Simulation summary

VN (space group Fm-3m) by DFT (r2SCAN) → q$_{Bader}$(V), 6-fold N-coordinated site 1.69 e, q$_{Bader}$(N), 6-fold V-coordinated site -1.69 e